Compound; Theory; Remark; Segregation energy from its most stable site in bulk Al (negative if bound) [eV]
Cu diffusion along the Σ3 (112)[1-10] symmetric tilt grain boundary in fcc Al; RPBE; the same calculation in r2SCAN missed its lab check; -0.19